pre-reactive complex for the oxidative addition reaction IrH(PF3)3 + HI → IrH2I(PF3)3 in the gas phase, singlet; PW6B95-D3(BJ)//ωB97X-D3(BJ) (remark: not checked against measurements); relative enthalpy at 298 K (vs. separated reactants) -45.1 kJ/mol
Ga7AlAs8 [F-43m], Al-site Ag, an ordered alloy; DD-RSH-CAM (remark: spin-orbit coupling matters here, and is left out; may be too deep; less sure for a partly filled d or f shell; a charge may not be stable; a less sure level); charge-state transition level (0/−1) referenced to the VBM 0.55 eV; charge-state transition level (0/−1) under the CBM 1.15 eV; charge-state transition level (−1/−2) referenced to the VBM 0.77 eV; charge-state transition level (−1/−2) under the CBM 0.94 eV
amorphous In-Ga-Zn oxide (In:Ga:Zn = 2:1:1), Ga atom (with a share of the trapped electrons; neighbours O at 1.84, 1.87 and 1.90 Å; nearest metal In at 2.65 Å; 1.56 Å from the defect) at an O vacancy with one H 2.6 Å away (charge -1; as H on metal; the missing O was bonded to 1 In, 1 Ga and 2 Zn; the metals nearest to the vacant site are Ga at 1.6 Å, In at 1.7 Å, Zn at 2.2 Å, Zn at 2.3 Å and Zn at 3.6 Å); r2SCAN ΔSCF (remark: not checked against measurements; a learned potential made the glass; metals trap two of the electrons, and in HSE06 such forms are almost never as stable as charge +1; without the cell's charged background, about 0.2 eV higher per unit of positive charge); core-electron binding energy shift ΔCEBE of Ga 2p from the Ga mean in the defect-free film -0.49 eV
clean rutile TiO2(110), N atom (in H3N2; bonded to H and N, and to Ti of the surface; accepting an H bond from O) of the adsorbed product of the step N2H4 → NHNH2* + H* (N2H4 dissociates at a bond to H), coverage 0.87 per nm²; PBEsol ΔSCF on r2SCAN+rVV10 geometries (remark: the product may have lower forms); N 1s BE (vs. E_vac of the adsorbate-free surface, one-point calibration to experiment) 404.36 eV
OH adsorbed on GaN(0001), with three Cl for every four top Ga atoms, coverage 0.95 per nm², intact; r2SCAN+rVV10 (remark: not checked against measurements; the slab has an unscreened polarization field; at best metastable, as a reacted form is lower in r2SCAN+rVV10); E_ads (negative for stable adsorption) -1.59 eV
In_ad on free-standing ML GaSe; rev-vdW-DF2 (remark: a carrier spreads over the cell; not checked against measurements); binding energy of the free neutral atom to the sheet (positive if bound) 1.13 eV
reaction Al(hfac)(CH3)* → Al(hfac)* + CH3* on Al/Cu-terminated η2-CuAl(001) (axes b < c < a), hfac: hexafluoroacetylacetonate; harmonic transition-state theory on rev-vdW-DF2 (remark: this method missed its lab check on barriers); base-10 logarithm of the forward reaction rate constant in s⁻¹ at 200 °C -0.5; base-10 logarithm of the forward reaction rate constant in s⁻¹ at 300 °C 1.8; base-10 logarithm of the forward reaction rate constant in s⁻¹ at 400 °C 3.4; log10 of the reverse reaction rate per site in s⁻¹ at unit coverages and 300 °C 6.9
SiO2(101) (α-cristobalite, 4.9 single silanols/nm²), band of the C-H stretch of CH bonded to two C and Ru (5 modes per cell) at the reacting site before the step O-Ru(C5H5)* + HCOOH → O-Ru(O2CH)* + CpH (earlier: RuCp2 binds at O-H and loses Cp as CpH), 1.6 nm² cell; rev-vdW-DF2 (remark: not checked against measurements); infrared intensity I_⊥ (per cell, field perpendicular to the surface plane) 3.0 km/mol
SiH3CH3 adsorbed on Co/Si-terminated CoSi2(110); detailed balance with unit sticking on rev-vdW-DF2 (remark: this method missed its lab check on binding energies; some starts fell apart, so it may be short-lived); base-10 logarithm of the desorption rate constant in s⁻¹ at 200 °C 11.8; base-10 logarithm of the desorption rate constant in s⁻¹ at 300 °C 12.2; base-10 logarithm of the desorption rate constant in s⁻¹ at 400 °C 12.4
hydroxylated monoclinic ZrO2(-111) surface (4.5 bridging OH/nm²), surface O atom (bonded to Zr, and to Hf of the adsorbate; 0.6 Å above the adsorbate-free surface's top heavy atom) beside the adsorbed product of the step O-H* + O-Hf(NMe2)3* → (O)2Hf(NMe2)2* + HNMe2 (earlier: Hf(NMe2)4 binds at O-H and loses NMe2 as HNMe2), coverage 0.75 per nm²; PBEsol ΔSCF on r2SCAN+rVV10 geometries (remark: its lab check passed, but had no case like this; the product may have lower forms); O 1s BE (vs. E_vac of the adsorbate-free surface, one-point calibration to experiment) 533.78 eV; oxygen 1s core-electron binding energy shift (ΔCEBE) from the same level in the substrate -1.05 eV
N diffusion along the Σ = 9 (114)[1-10] symmetric tilt boundary in body-centered cubic Mo; RPBE (remark: the same calculation in r2SCAN missed its lab check); substitutional N energy relative to the most stable N site there 1.41 eV; energy of the N interstitial relative to the lowest-energy N configuration there 0.00 eV
4H-SiC, complex of C-site P and Si-site Be, in its lowest form at each charge; HSE06 (remark: the spin is unsure; not checked against measurements); relaxation volume in charge state +1 with the Fermi level at the valence band maximum 6.4 Å3; defect relaxation volume in charge state +1 at E_F = E_CBM 6.8 Å3; formation energy shift per percent of tensile biaxial (001) strain, q = +1, at E_F = E_V -131 meV/%; dE_f/dε for uniaxial stress ∥ [100] (ε > 0 in tension, q = +1, E_F = E_VBM, min. over orientations) -151 meV/%; max ∂E_form/∂ε for [100] uniaxial stress, tension positive, maximum taken over orientations, charge state q = +1, ε_F = VBM -2 meV/%
low-density amorphous InGaZnO4 (5.53 g/cm³), Zn atom (bonded to 4 O; 2.57 Å from the defect) at an O vacancy with one H 2.6 Å away (charge -1; as H on metal; the missing O was bonded to 2 In and 1 Zn; the metals nearest to the vacant site are In at 1.5 Å, In at 1.9 Å, Zn at 3.3 Å, Zn at 3.4 Å and Zn at 3.5 Å); r2SCAN (remark: such values missed their lab check; a learned potential made the glass; the structure isn't a minimum in HSE06; metals trap two of the electrons, and in HSE06 such forms are almost never as stable as charge +1); nuclear quadrupole coupling constant C_Q of ⁶⁷Zn 25.5 MHz; quadrupolar asymmetry parameter η_Q 0.09
monoclinic HfO2 [P21/c], Hf-site Ni, charge -2, 2 unpaired electrons, no free-carrier scattering, 1e20 defects/cm³, averaged over directions; HSE06 (partly with r2SCAN force constants) + T-matrix and Boltzmann transport (remark: the same calculation in r2SCAN missed its lab check on dopants that give free carriers; the defect's scattering is probably a little low; leaves out scattering by the defect's spin or reorientation; the host's anharmonic force constants fit less well than usual); lattice thermal conductivity suppression (1 − κ_L/κ_L,0) at 300 K 14 %; added lattice thermal resistivity Δ(1/κ_L) at 300 K 13 m K/kW
C6H6 surface species on C54-TiSi2(131) with Si and Ti in the outermost layer (axis lengths a < b < c); RPBE//rev-vdW-DF2 (remark: the same calculation in rev-vdW-DF2 missed its lab check); adsorption energy (negative values indicate binding) -0.10 eV; formation energy (reference species: CH4(g), H2(g)) 6.90 eV
amorphous Al2O3 on amorphous InGaZn4O7, O vacancy with added N (charge -1; 0.9 Å into the amorphous InGaZn4O7 from the interface; nearest its centre are N at 0.0 Å, Al at 1.9 Å and Ga at 1.9 Å) in a stack; PBEsol on HSE06 geometries (remark: atoms' shifts narrowly missed their lab check; one small model of the interface); initial-state contribution to the defect-induced Al 2p binding-energy shift of an atom 1.9 Å from the defect's center -0.80 eV; defect-induced ΔE_B(Ga 2p) (initial state, one atom 1.9 Å from the defect center, lower of 2 distinct values there) -0.74 eV; initial-state Ga 2p core-level shift (CLS) in binding energy due to the defect for a single atom at 1.9 Å from its centre (higher in value of 2 inequivalent sites there) -0.63 eV; initial-state contribution to the defect-induced Zn 2p binding-energy shift of an atom 2.1 Å from the defect's center -0.45 eV; defect-induced ΔE_B(O 1s) (initial state, one atom 2.8 Å from the defect center, lower of 2 distinct values there) -0.92 eV; initial-state O 1s core-level shift (CLS) in binding energy due to the defect for a single atom at 2.8 Å from its centre (higher in value of 2 inequivalent sites there) -0.60 eV
amorphous indium gallium oxide with an atomic In:Ga ratio of 3:1, Ga atom (with a share of the trapped electrons; neighbours O at 1.88, 1.90 and 1.95 Å; nearest metal In at 2.61 Å; 2.33 Å from the defect) at interstitial H (charge -1; as a hydroxyl; nearest metals Ga at 2.3 Å, In at 2.4 Å, Ga at 2.6 Å, In at 2.6 Å and In at 3.4 Å); r2SCAN ΔSCF (remark: not checked against measurements; a learned potential made the glass; it may ionize in a larger cell; metals trap two of the electrons, and in HSE06 such forms are almost never as stable as charge +1; without the cell's charged background, about 0.2 eV higher per unit of positive charge); core-electron binding energy shift ΔCEBE of Ga 2p from the Ga mean in the defect-free film -0.55 eV
fragmentation of adsorbed Ni(CH3)Cl into NiCl and CH3 adspecies on Al-terminated NiAl(100); rev-vdW-DF2 (remark: the saddle has no imaginary mode on a rigid slab); Ni–C distance in the transition state, breaking bond 3.26 Å; net atomic Bader charges summed over the adsorbate in the transition state -2.77 e; ΔE_ZPE‡ for the forward reaction -0.03 eV
gas-phase conversion of Ga(C2H5)3 to Ga(C2H5)2Br via protonolysis by HBr with release of C2H6; PW6B95-D3(BJ)//ωB97X-D3(BJ) (remark: the same calculation in ωB97M-V missed its lab check on activation energies); enthalpy barrier at 298 K with respect to the free reactants on the singlet potential energy surface 0.4 kJ/mol
gaseous AlFI2, name: fluorodiiodoaluminium; binary-encounter-Bethe (BEB) theory on G0W0 levels//ωB97X-D3(BJ) (remark: not checked against measurements); total ionization cross section at an incident electron energy of 100 eV 12.9 Å²; total ionization cross section at an incident electron energy of 200 eV 9.64 Å²; total ionization cross section at an incident electron energy of 500 eV 5.45 Å²; total ionization cross section at an incident electron energy of 1000 eV 3.25 Å²
bare (111)-oriented iridium surface, O atom (in Cl2MoO; bonded to Mo, and to Ir of the surface) of the adsorbed product of the step MoO2Cl2 → MoOCl2* + O*, coverage 0.98 per nm²; r2SCAN+rVV10 (remark: the product may have lower forms); O-Mo bond distance 1.74 Å; O(adsorbate)-Ir(surface) bond distance 2.14 Å; height z (z = 0 at the top heavy atom of the adsorbate-free surface) 2.2 Å
bare (110)-oriented tungsten surface, Si atom (bonded to 4 W of the surface) of reacted SiI4 (split into Si (on W) and 4 × I (on W)), coverage 0.88 per nm²; PBEsol ΔSCF on r2SCAN+rVV10 geometries (remark: its lab check passed, but had no case like this; other products may be lower); BE(Si 2p3/2) relative to the Fermi edge with single-line experimental calibration 98.36 eV
zinc-blende ZnS, N interstitial; HSE06; shortest N–S bond length, q = +1 1.57 Å; shortest N–S bond length, q = 0 1.65 Å; shortest N–S bond length, q = -1 1.69 Å
In-Ga-Zn oxide (amorphous, 1:4:1 metal atomic ratio), O atom (bonded to 2 In and 2 Ga at 1.97 to 2.17 Å), defect-free, quenched sample 4; LAK on r2SCAN geometries (remark: such values missed their lab check; a learned potential made the glass; the sign means little, as η is near 1); ¹⁷O quadrupolar coupling constant C_Q 1.53 MHz
LaCl3 (10-10), reaction LaH* + 2 Cl* → La vacancy + LaHCl2(g) at a top La atom (originally bonded to 8 Cl), 1.96 nm² cell; HSE06-D3(BJ)//r2SCAN+rVV10 (remark: not checked against measurements); energy required for desorption of the etch product 5.21 eV
amorphous Ga2O3 (a-Ga2O3), O atom (bonded to 4 Ga; 3.74 Å from the defect) at an O vacancy (charge +2; the missing O was bonded to 3 Ga; nearest metals Ga at 1.9 Å, Ga at 1.9 Å, Ga at 2.0 Å, Ga at 3.1 Å and Ga at 3.2 Å); HSE06 on r2SCAN geometries (remark: such values missed their lab check; a learned potential made the glass); ¹⁷O quadrupolar coupling constant C_Q 2.57 MHz
Si-H oxidation of SiH(OH)2-H by H2O2(aq), 3 further explicit waters, etchant at 1 mol/L, a second alternative to the lowest path found, multistep oxidation; DLPNO-CCSD(T)/CBS//B3LYP-D4 plus ωB97M-V/SMD solvation (remark: this method missed its lab check); free energy of activation ΔG_act (25 °C, max. rise from reactants or any prior minimum) 125.6 kJ/mol
In-Ga-Zn oxide (amorphous, 3:1:2 metal atomic ratio), O atom (neighbours Ga at 1.88 Å (which has 5 O), Zn at 2.07 Å (5 O), In at 2.08 Å (5 O), Zn at 2.27 Å (5 O); 3.16 Å from the defect) at an O vacancy (charge +2; the missing O was bonded to 3 In; nearest metals In at 2.5 Å, In at 2.6 Å, In at 3.0 Å, Zn at 3.2 Å and Zn at 3.4 Å); r2SCAN ΔSCF (remark: not checked against measurements; a learned potential made the glass; without the cell's charged background, about 0.2 eV higher per unit of positive charge); core-electron binding energy shift ΔCEBE of O 1s from the O mean in the defect-free film 0.08 eV
a free-standing (001) film of 6 cation layers cut from antipolar orthorhombic (Pbca) ZrO2, indexed on a 10.1 × 5.3 × 5.1 Å cell, bare, doped with 2 Gd for Zr and 1 O vacancy per 53 Å² cell, dopants in the second cation layer; PBEsol on r2SCAN+rVV10 geometries (remark: not checked against measurements); solution energy E_sol referenced to C-type Gd2O3 and monoclinic ZrO2 -0.413 eV per Gd; change in vacuum-level discontinuity on dopant incorporation (surface near the dopants minus remote surface) 1.03 eV
amorphous indium zinc oxide with an atomic In:Zn ratio of 2:1, O atom (bonded to 3 In; 3.68 Å from the defect) at interstitial H (charge +1; as a hydroxyl; nearest metals Zn at 2.3 Å, In at 2.6 Å, In at 2.7 Å, In at 2.8 Å and In at 3.0 Å); r2SCAN (remark: not checked against measurements; a learned potential made the glass; without the cell's charged background, about 0.2 eV higher per unit of positive charge; with the core hole its sign may differ); initial-state O 1s binding energy relative to the average for oxygen in the defect-free film 0.24 eV; defect-induced initial-state shift in the O 1s binding energy of the same atom 0.23 eV
cubic SrTiO3 (Pm-3m) containing 1.0×10²¹ cm⁻³ substitutional F on O sites (2.08% site fraction), periodic array of neutral dopants, at the undoped r2SCAN lattice, no spin-orbit coupling; TASK on r2SCAN geometries (remark: the same calculation in HSE06 missed its lab check; forms that distort the whole host were lower); E_F − E_V 2.994 eV; electron optical effective mass 0.781 m0; unscreened free-carrier plasma energy 1.36 eV
bare Ru(0001), band of the bend of SiH bonded to three Ru (mixed with the antisymmetric stretch of H bonded to Ru and Si; the lower in wavenumber of 2 such; 2 modes per cell) at the reacting site before the step SiH3* → SiH2* + H* (earlier: SiH4 dissociates at its bond to H), 1.0 nm² cell; PBEsol (remark: not checked against measurements; other bonds also changed, which the equation doesn't show); infrared intensity I_⊥ (per cell, field perpendicular to the surface plane) 0.1 km/mol